First-principles data

DFT-r2SCAN predicts that cubic Zn4As2P [Fd-3m] has a mean Bader atomic volume of zinc of 15.6 Å^3, a mean Bader atomic volume of arsenic of 24.5 Å^3 and a mean Bader atomic volume of phosphorus of 27.6 Å^3.

DFT-r2SCAN predicts that orthorhombic Mg3Ni2Ge3 [Cmcm] has a lightness in the CIE L*a*b* color space of 76, an a* (CIELAB colour) of 5, a CIE b* of 3 and a chroma C* of 6.

DFT-r2SCAN predicts that LaSc [P4/mmm] has a per-atom electron population of the occupied La(5d) states of 2.7, an occupied La 5d band centre relative to EF of -1.02 eV, a per-atom electron population of the occupied La(4f) states of 0.1, an occupied La 4f band centre relative to EF of -0.51 eV, a per-atom electron population of the occupied Sc(3d) states of 1.6 and an occupied Sc 3d band centre relative to EF of -0.76 eV.

r2SCAN+rVV10 shifted to the HSE06 gap predicts that orthorhombic FrFe2S3 [Cmcm] has a calculated onset–gap separation (E_onset − E_gap) of 0.02 eV, a photon energy hν at the 10 per micron onset of direct absorption of 2.62 eV, an α at 589 nm (direct transitions only) of 0.00 per μm and a theoretical maximum power conversion efficiency of a 0.5 μm thick solar cell from direct absorption of 12.3 %.

DFT-r2SCAN predicts that orthorhombic Mg6Rh5 [Immm] has an imaginary dielectric function ε2 (interband only) at 3 eV of 8.5 and an imaginary dielectric function ε2 (interband only) at 5 eV of 4.3.

DFT-r2SCAN gives monoclinic Ca3ScHf2As6 [C2/m] a reflectance at 450 nm of 29 %, a reflectance at 550 nm of 42 %, a reflectance at 633 nm of 41 % and a reflectance at 650 nm of 40 %.

DFT-r2SCAN gives monoclinic CaGaO2Br [C2/m] an E(VB) − E(VB−1) of 0.25 eV.

r2SCAN+rVV10 predicts that PbO-type iron monoselenide has an iron electric field gradient (Vzz) of -3.99 ×10²¹ V/m², an asymmetry parameter of the electric field gradient at Fe of 0.47, a selenium electric field gradient (Vzz) of -1.56 ×10²¹ V/m² and an asymmetry parameter of the electric field gradient at Se of 0.96.